| formula | space group | system | functional | remark | result |
|---|---|---|---|---|---|
| LaCuO3 | #57 | (010) surface plane, 19.0 Å film | DFT-HSE06 | - | average distance from each atom to its closest neighbor 1.938 Å; film thickness t from the outermost nuclear positions 16.87 Å; shortest interatomic distance 1.790 Å |
| LaNi2Zn5 | #71 | (010) surface plane, 10.8 Å film | DFT-HSE06 | - | computed energy band gap 0.0 eV |
| CaBe2Ge2-type SrPd2Sb2 | - | (100) surface plane, 13.9 Å film | DFT-PBEsol | - | electronic density of states near the Fermi level (within about 0.2 eV) 0.466 states/eV per atom |
| GeSiO4 | P-421m | neutral Si-on-Ge antisite, 24-atom cell, from the pure elements | PBEsol+D3 | doubtful: it includes the strain energy of another functional's geometry | defect formation enthalpy ΔHf -2.9 eV |
| Ba5Ga2Sb | Fmmm | neutral Sb vacancy, 32-atom cell | DFT-r2SCAN | - | electronic density of states near the Fermi level (within about 0.4 eV) 0.918 states/eV per atom |
| In4HgSe3 | #31 | - | DFT-PBEsol | - | lattice parameter a 9.136 Å; unit-cell edge length b 7.999 Å; lattice parameter c 7.074 Å |
| Ru7IrSi8 | Fmmm | neutral Ir-on-Si antisite (next to 8 Ru), 32-atom cell, from the pure elements | optB88-vdW | doubtful: it includes the strain energy of another functional's geometry | defect formation enthalpy ΔHf 2.6 eV |
| RuCu2Al3 | P4/mmm | (101) surface, 14.2 Å film | r²SCAN+rVV10 | - | electronic density of states near the Fermi level (within about 0.2 eV) 0.296 states/eV per atom |
| Sc6NiZn5 | Cmmm | (010) surface, 13.9 Å film | HISS | - | computed energy band gap 0.0 eV |
| double perovskite La2MnNiO6 | #14 | (010) surface plane, 5.4 Å film | DFT-r2SCAN | - | surface energy per unit area 1.4 J/m2 |
| InCrS3 | #36 | - | DFT (LDA) | - | hole conductivity effective mass (directional harmonic mean) 0.640 m_e; maximum site-projected spin moment 3.245 μB |
| AuInTe2 | #121 | (001) surface plane, 13.8 Å film | DFT-PBEsol | - | VBM depth below vacuum 5.6 eV |
| Sc3CoAl3Sn2 | #157 | substitutional Cd on the Al site, 1 in 9 | DFT-HSE06 | - | electronic density of states near the Fermi level (within about 0.4 eV) 0.252 states/eV per atom |
| Sr2Mn2SnO8 | #12 | (110) surface plane, 15.5 Å film | DFT-HSE06 | - | average distance from each atom to its closest neighbor 1.960 Å; film thickness t from the outermost nuclear positions 13.94 Å; shortest interatomic distance 1.686 Å |
| Zn3S2Se | #157 | (10-10) surface plane, 17.3 Å film | DFT-r2SCAN | - | surface energy per unit area 0.4 J/m2 |
| MoMnAs | #216 | (110) surface plane, 9.9 Å film | DFT-PBEsol | - | maximum site-projected spin moment 1.339 μB |
| CoPtNi3 | #160 | (11-20) surface plane, 7.7 Å film | DFT (LDA) | - | electronic density of states near the Fermi level (within about 0.2 eV) 1.571 states/eV per atom; spin polarization P close to the Fermi level -71.51 %; maximum site-projected spin moment 1.915 μB |
| Y5HfP6 | #12 | (010) surface plane, 17.6 Å film | r²SCAN+SOC | - | electronic density of states near the Fermi level (within about 0.2 eV) 0.178 states/eV per atom |
| NbMoCr2C2 | P4mm | - | MACE-MPA-0 (machine-learned potential) | - | atomic volume 11 A^3/atom |
| TlGeF2Br | #11 | - | rVV10 | - | atomic volume 24 A^3/atom |
| MgGeP2 | #122 | substitutional Bi on the Mg site, 1 in 10 | SevenNet-l3i5 (machine-learned potential) | - | energy of substitution 1.7 eV |
| Al4CO4 | #36 | substitutional Pb on the Al site (site 3 of 3), 6.25% Pb | DFT-r2SCAN | - | computed largest spacing between adjacent energy levels near the Fermi level 1.845 eV; computed energy separation between the highest filled and lowest empty states 1.002 eV |
| beta-MgMoO4 | - | substitutional vanadium on the Mo site (site 2 of 2), 1 in 4 | DFT-HSE06 | - | energy of substitution 0.9 eV |
| C15 ZrCr2 | #227 | substitutional Mo on the Zr site, 1 in 8 | r²SCAN+rVV10 | doubtful: it includes the strain energy of another functional's geometry | energy of substitution 0.3 eV |